Simulation summary

| Compound | Symmetry | System | Functional | Remark | Result |
|---|---|---|---|---|---|
| Cd4PdPtCu6 | R-3m | - | PET-OMat-S (machine-learned potential) | - | modulus of rigidity (Hill average) 36.69 GPa; E_Hill 99.11 GPa; c11 165.6 GPa; c12 86.72 GPa; c13 80.48 GPa; c33 169.2 GPa |
| La2AsSb | P4/mmm | (1 1 0) facet, 12.6 Å slab | HSE06 | doubtful: it includes the strain energy of another functional's geometry | E_surf 0.5 J m-2 |
| TiRhAl5 | P4/mmm | V_Ti×, supercell size: 28 atoms, reference: pure elements | r2SCAN | - | energy of formation 1.5 eV |
| Ti3Pt2NiSi3 | P3m1 | (11-20) surface, 8.1 Å film | MS-PBEl | - | calculated VBM–CBM gap 0.2 eV |